With GGA-PBEsol, we obtain for tetragonal SnP (remark: not checked against measurements) a product of bulk resistivity and electron mean free path for current along a, with constant mean free path of 8.90 ×10⁻¹⁶ Ω m², a (ρ₀λ)_c, constant mean free path of 42.5 ×10⁻¹⁶ Ω m² and an orientation-averaged ρ₀λ figure of merit in the constant-mean-free-path approximation of 12.1 ×10⁻¹⁶ Ω m².
Calculations on the gas-phase reaction GeCl3(OPh) → GeCl3 + OPh with CCSD(T)//PBE0-D3(BJ) (remark: not checked against measurements) yield a bond-breaking enthalpy at 298 K of 293.1 kJ mol⁻¹.
Calculations on a Mo atom (bonded to O and 4 Cl, and to Ni of the surface) of intact adsorbed MoOCl4 on pristine NiAl (110) facet (adsorbed at an areal density of 1.08/nm²) with r²SCAN on r²SCAN+rVV10 geometries (remark: may be in another magnetic state; at best metastable, as a reacted form is lower) yield a ground-state Bader charge of Mo of 1.78 e, a final-state partial charge on Mo from Bader analysis, including the charge of the core hole of 1.35 e and a core-hole-induced increase in the adsorbate's Bader electron count (overestimates CT) of 1.21.
With r²SCAN on HSE06 geometries, we obtain for a H–Pt defect pair (H_i–Pt_Si) in c-Si (charge 0, spin 1/2, about Cs symmetry, nucleus: Si with 4 Si at 2.36 to 2.38 Å, 3.89 Å from the atom with the most spin, mean of 2 alike) a local spin population from Voronoi analysis of 0.021 electrons.
With r²SCAN + transition-state theory with a kT/h prefactor, we obtain for an O vacancy near the interface of Al2O3 on Ga-terminated GaAs(001) (0.1 Å into the amorphous Al2O3 from interface 1, the upper cation-terminated (001) face of GaAs against Al2O3, total charge 0, reaction: the O vacancy + H2 → 2 H on its cations) (remark: one path at one site in one model; not checked against measurements) a log10(k_forward [s⁻¹]), ZPE included, at 125 °C of 9.8, a log10(k_forward [s⁻¹]), ZPE included, at 400 °C of 11.3, a log10 of the backward rate constant in s⁻¹, including ZPE correction, at 125 °C of -4.5 and a log10 of the backward rate constant in s⁻¹, including ZPE correction, at 400 °C of 2.8.
Calculations on an As atom (in AsH2; bonded to 2 H, and to Ge of the surface) of reacted AsH3 (split into AsH2 (on Ge) and H (on Ge)) on p(2×2) asymmetric-dimer reconstruction of clean Ge(100) (adsorbed at an areal density of 0.78/nm²) with HSE06 ΔSCF on r²SCAN+rVV10 geometries (remark: its lab check passed, but had no case like this; its calibration, in a metal, may not carry over; other products may be lower) yield an EB(As 3d5/2) (adsorbate-free surface E_vac = 0, calibrated to one experimental line) of 46.07 eV.
Calculations on the reaction 3/2 MoSi2(s) + MoO2Cl2(g) → 1/2 Mo5Si3(s) + SiO2(s) + 1/2 SiCl4(g) with RPBE//rev-vdW-DF2 (remark: this method missed its lab check, putting depositions too far uphill) yield an electronic energy of reaction of -3.18 eV, a ΔG_rxn (200 °C, each gas at 1 bar) of -2.50 eV, a ΔG_rxn (300 °C, each gas at 1 bar) of -2.37 eV and a ΔG_rxn (400 °C, each gas at 1 bar) of -2.25 eV.
Calculations on B diffusing interstitially in NiSi (Pnma, orthorhombic) (at the highest-energy transition state for diffusion along [100], B coordinated by 3 Si and 3 Ni) with r²SCAN yield a ħω of B (softer of two modes perpendicular to the path, fixed host) of 74 meV and an upper local-mode energy ħω_⊥ of boron transverse to the path (frozen host) of 100 meV.
Calculations on an In atom (bonded to 5 O at 2.05 to 2.13 Å) in a-InGaZnO (In:Ga:Zn = 1:1:2) (quenched structure 5, no defects) with LAK on r²SCAN geometries (remark: such values missed their lab check, which had only other elements; a learned potential made the glass) yield a ¹¹⁵In quadrupole coupling C_Q (eQV_zz/h) of -188 MHz.
Calculations on the (9 9 -2) surface of W (Im-3m) (unreconstructed, vicinal to (110)) with GGA-PBEsol (remark: not checked against measurements) yield an E_vac − EF of 4.7 eV.
Calculations on a C atom (bonded to 3 H and Pt) of intact adsorbed Pt(MeCp)Me3 on bare Mo(110) slab (adsorbed at an areal density of 0.89/nm²) with PBEsol ΔSCF on r²SCAN+rVV10 geometries (remark: not checked against measurements; partly dissociated, with a bond stretched by over 18%) yield a C 1s XPS chemical shift vs. C bonded to 3 H and Pt in gas-phase (MeCp)PtMe3 (adsorbate-free surface work function added) of -1.18 eV.
With r²SCAN, we obtain for an O atom (bonded to 3 In and 1 Ga; 2.79 Å from the defect) at an O vacancy (charge +2; the missing O was bonded to 3 In and 1 Ga; nearest metals In at 2.0 Å, In at 2.4 Å, In at 2.7 Å, Ga at 2.9 Å and In at 3.2 Å) in amorphous In-Ga-Zn oxide (In:Ga:Zn = 4:2:3) (remark: such values missed their lab check; a learned potential made the glass) a ¹⁷O quadrupole coupling C_Q (eQV_zz/h) of -2.67 MHz and an asymmetry parameter η of the electric field gradient tensor of 0.49.
Calculations on the gas-phase dissociative electron attachment e⁻ + Mo(CO)(CNMe) → Mo(CO)⁻ + CNMe (CNMe: methyl isocyanide) with ωB97M-V//ωB97X-D3(BJ) (remark: not checked against measurements; a ground state's spin is unsure; spin-contaminated) yield an Eth (thermochemical, 0 K) of 0.69 eV.
With ωB97X-D3(BJ), we obtain for gaseous Mo(NtBu)Br2⁺ (doublet, cation of: dibromo(tert-butylimido)molybdenum) a zero-point energy EZP of 3.521 eV.
Calculations on the Zr adatom on Si/Zr-terminated CuAl2-type Zr2Si(211) (ideal cut, lowest-energy termination) with GGA-PBEsol (remark: the same calculation in r2SCAN missed its lab check on pure metals' adatoms; a lower path may exist; uses lower magnetic states in which it wasn't relaxed; this ideal face wouldn't be stable in equilibrium) yield a migration energy barrier transverse to [-111] of 1.72 eV and a Q⊥ (E_f + Em) for diffusion perpendicular to [-111], stoichiometric crystal at 300 °C of 2.70 eV.
With LAK on r²SCAN geometries, we obtain for an H atom (neighbours Ga at 1.70 Å (which has 5 O), In at 2.00 Å (5 O); nearest O at 2.48 and 2.55 Å) at interstitial H (charge -1; as H on metal; nearest metals Ga at 1.7 Å, In at 2.0 Å, Ga at 2.7 Å, In at 3.3 Å and In at 3.3 Å) in amorphous indium gallium oxide with an atomic In:Ga ratio of 1:1 (remark: such values missed their lab check, which had only other elements; a learned potential made the glass; usually not the lowest form at this charge) a C_Q(²H) of 0.075 MHz and an asymmetry parameter η of the electric field gradient tensor of 0.06.